Calculated properties

[r²SCAN] a-InGaZnO (In:Ga:Zn = 1:3:6), Zn atom (neighbours O at 1.87, 1.91, 1.93 and 2.24 Å; nearest metal Zn at 2.94 Å; 4.67 Å from the defect) at an O vacancy (charge +1; the missing O was bonded to 2 Ga and 2 Zn; nearest metals Ga at 1.8 Å, Zn at 2.2 Å, Zn at 2.4 Å, Ga at 3.0 Å and Zn at 3.1 Å) (remark: not checked against measurements; a learned potential made the glass; it may ionize in a larger cell; the isotropic part lacks core polarization; this form is never the stable one in HSE06): A_iso(⁶⁷Zn) = 35.3 MHz, ⁶⁷Zn HFC tensor principal value of least magnitude = 34.3 MHz, principal value of A(⁶⁷Zn) with the second-largest magnitude = 34.7 MHz, ⁶⁷Zn HFC tensor principal value of greatest magnitude = 37.0 MHz
[HSE06 on r2SCAN geometries] amorphous Ga-Zn-O with Ga:Zn = 1:5, Zn atom (neighbours O at 1.91, 1.98 and 2.00 Å; nearest metal Zn at 2.84 Å; 2.47 Å from the defect) at an O vacancy (charge +1; the missing O was bonded to 4 Zn; nearest metals Zn at 1.8 Å, Zn at 2.1 Å, Zn at 2.3 Å, Zn at 2.5 Å and Zn at 3.4 Å) (remark: not checked against measurements; a learned potential made the glass; the isotropic part lacks core polarization; this form is never the stable one in HSE06): A_iso(⁶⁷Zn) = 80.0 MHz, ⁶⁷Zn HFC tensor principal value of least magnitude = 72.9 MHz, principal value of A(⁶⁷Zn) with the second-largest magnitude = 75.6 MHz, ⁶⁷Zn HFC tensor principal value of greatest magnitude = 91.6 MHz
[HSE06 on r2SCAN geometries] low-density a-InGaZnO4 (ρ = 5.53 g/cm³), Zn atom (neighbours O at 1.88, 1.92 and 1.93 Å; nearest metal In at 3.09 Å; 2.01 Å from the defect) at an O vacancy (charge +1; the missing O was bonded to 1 In, 1 Ga and 2 Zn; nearest metals Ga at 1.8 Å, Zn at 2.0 Å, In at 2.3 Å, Zn at 2.6 Å and Ga at 3.5 Å) (remark: not checked against measurements; a learned potential made the glass; the isotropic part lacks core polarization; this form is never the stable one in HSE06): A_iso(⁶⁷Zn) = 141 MHz, ⁶⁷Zn HFC tensor principal value of least magnitude = 133 MHz, principal value of A(⁶⁷Zn) with the second-largest magnitude = 134 MHz, ⁶⁷Zn HFC tensor principal value of greatest magnitude = 155 MHz
[HSE06 on r2SCAN geometries] amorphous In-Ga-Zn oxide (In:Ga:Zn = 1:1:2), Zn atom (neighbours O at 1.97, 1.98, 2.01 and 2.01 Å; nearest metal Zn at 2.87 Å; 5.08 Å from the defect) at an O vacancy (charge +1; the missing O was bonded to 2 Ga and 1 Zn; nearest metals Ga at 1.9 Å, Zn at 2.6 Å, Ga at 2.9 Å, Zn at 3.1 Å and Zn at 3.2 Å) (remark: not checked against measurements; a learned potential made the glass; the isotropic part lacks core polarization; this form is never the stable one in HSE06): A_iso(⁶⁷Zn) = 18.7 MHz, ⁶⁷Zn HFC tensor principal value of least magnitude = 17.8 MHz, principal value of A(⁶⁷Zn) with the second-largest magnitude = 18.0 MHz, ⁶⁷Zn HFC tensor principal value of greatest magnitude = 20.3 MHz